CaSc4NiO8 (space group R3m), N substituting for O (next to 1 Ni and 3 Sc), 1 in 16 | DFT-r2SCAN | net spin magnetic moment per cell 3 μB | maximum local spin moment 1.645 μB